(11-20) TaCu surface in R-3m, 8.3 Å film by PBEsol => electron work function 3.8 eV